Formula & Symmetry & Case & Theory & Remark & Dilute-limit defect resistivity per at.% [μΩ cm per at.%] \\
\hline
PdAl & P2$_{1}$3 & aluminum-site chlorine & PBEsol + defect scattering theory & not checked against measurements & 52.3 \\
Mo & Im$\bar{3}$m & chlorine at a substitutional site & r²SCAN + defect scattering theory & - & 8.77 \\